Q: What does DFT (r2SCAN) give for nitrogen diffusing interstitially in face-centered cubic Rh (path: the lowest for long-range travel) (remark: the same calculation in PBEsol missed its lab check)?
A: The lowest eigenvalue of the saddle-point elastic dipole tensor relative to the orientation-averaged ground state (positive for lattice expansion) is -4.0 eV, the middle eigenvalue of ΔP = P_saddle − ⟨P_ground state⟩, with ⟨ ⟩ the average over orientations (positive for lattice expansion) is 9.2 eV and the ΔP_max, largest principal elastic dipole of the transition state after subtracting the orientation-averaged ground-state dipole (positive for dilatation of the crystal) is 9.2 eV.

Task: estimate the LAK with a full core hole on r²SCAN geometries result for an O atom (of a hydroxyl; neighbours Ga at 1.89 Å (which has 4 O), Zn at 2.00 Å (4 O); H at 0.969 Å; 0.97 Å from the defect) at interstitial H (charge +1; as a hydroxyl; nearest metals Ga at 2.4 Å, Zn at 2.4 Å, Ga at 2.6 Å, In at 2.9 Å and Ga at 3.1 Å) in amorphous InGaZnO_x (In/Ga/Zn molar ratio 1/3/6) (broadening = 1 eV, energy calibrated to expt. ZnO peak) (remark: not checked against measurements; a learned potential made the glass).
Answer: peak absorption cross section at the oxygen K edge (1st peak out of 2) 1.25 Mb and oxygen K-edge photoabsorption cross section at peak 2 of 2 1.07 Mb

Q: What does hybrid DFT (HSE06) give for ZrCu₂P₂ (P3̄m1, No. 164) (r2SCAN-relaxed structure)?
A: The a-axis ρ₀λ figure of merit in the constant-mean-free-path approximation is 60.8 ×10⁻¹⁶ Ω m², the c-axis ρ₀λ figure of merit in the constant-mean-free-path approximation is 36.9 ×10⁻¹⁶ Ω m² and the ρ·λ (constant-MFP model, with ρ taken as 3/Tr σ) is 50.0 ×10⁻¹⁶ Ω m².

Q: What does optB88-vdW//rev-vdW-DF2 give for the reaction CO2* → CO* + O* on N/Ti-terminated TiN(100) (remark: not checked against measurements)?
A: The reaction energy relative to isolated adsorbed species, without coadsorbate interactions is -0.04 eV.

Q: What does r²SCAN+rVV10 give for a free-standing (10-10) film of 3 cation layers cut from wurtzite (P63mc) ZnO (bare) (remark: not checked against measurements)?
A: The polar displacement at the film center normalized to the bulk value (along the bulk polar direction) is 110 %, the size of the in-plane polar shift between the cation and anion sublattices in the middle of the film is 0.685 angstrom and the magnitude of the cation off-centring relative to the anions, perpendicular to the surface, at the centre of the film is 0.000 angstrom.

Task: estimate the DFT (r2SCAN) result for the Ta-doped Σ13 (431)[1̄11] symmetric tilt grain boundary of bcc Mo (substitutional (Mo replaced), solute loading 3.95 atoms per nm²).
Answer: minimum Ta-Ta distance 2.73 angstrom, smallest distance between an tantalum atom and any molybdenum atom 2.76 angstrom, Bader charge qB of the Ta impurity 0.57 e and expansion normal to the boundary relative to the clean boundary 0.03 angstrom

Q: What does RPBE//rev-vdW-DF2 give for the reaction CoCp(CO)2* → Co(cyclo[CCHCHCHCH])(CO)2* + H* on Co/Si-terminated CoSi(100)?
A: The Ea from the adsorbed reactant is 0.34 eV and the apparent activation barrier, referenced to the gas-phase reactant is -0.45 eV.

Q: What does ωB97M-V//ωB97X-D3(BJ) give for Ru(CO)⁺ formation from gas-phase RuH(CO) (e⁻ + RuH(CO) → Ru(CO)⁺ + H + 2e⁻) (remark: not checked against measurements)?
A: The thermochemical threshold Eth(0 K) is 10.19 eV.